Computed values

Within DFT (r2SCAN), Ti2InC in R-3m is found to have an energy relative to competing phases of 29 meV per atom and a DOS at the Fermi level of 0.32 per eV per atom.

Within DFT (r2SCAN), Tl4AgGaTe4 in P-42m is found to have an energy relative to competing phases of 44 meV per atom.

Within DFT (r2SCAN), Ca2Zr7O16 in P-1 is found to have an energy relative to competing phases of 13 meV per atom.

Within DFT (r2SCAN), monoclinic Gd$_2$Po$_4$O$_{11}$ in C2/c, No. 15 (remark: with spin-orbit coupling) is found to have an energy relative to competing phases of 35 meV per atom.

rhombohedral Zr$_4$Hf$_3$Sc$_8$CdN$_{16}$ in R3m, No. 160 was studied in DFT (r2SCAN) (remark: with spin-orbit coupling), where its energy relative to competing phases equals 61 meV per atom.

Within DFT (r2SCAN), Zr2BeSiTe in P-6m2 is found to have an energy relative to competing phases of -41 meV per atom and a DOS at the Fermi level of 0.24 per eV per atom.

orthorhombic Sn$_2$Rh$_3$TiZr$_2$Li$_3$Ge in Imm2, No. 44 was studied in r2SCAN+rVV10, where its energy relative to competing phases equals 15 meV per atom.

Within r2SCAN+U, monoclinic WMg$_3$O$_6$ in Pc, No. 7 is found to have an energy relative to competing phases of 59 meV per atom.